First-principles data

Calculations on v_Ge^0 (site 2 of 2) in ordered GeHf0.5Ti0.5O3 (R3m) (40-atom supercell) with r2SCANh+SOC yield a calculated widest band gap in the vicinity of the Fermi level of 2.625 eV and a calculated ε(lowest unoccupied) − ε(highest occupied) of 2.625 eV.